Computed values

NaPb2IO6(001) slab (P21/c, monoclinic), terminated by Pb over O by r2SCAN => displacement of surface lead atoms away from the middle of the slab -0.26 Å
CuAu-ordered CuInS2, In_Cu center by DD-RSH-CAM (remark: further charges may be stable) => double donor level (2+/1+) above Ev 1.64 eV, double donor level (2+/1+) below Ec 0.04 eV, donor level (1+/0) above Ev 1.67 eV, donor level (1+/0) below Ec 0.01 eV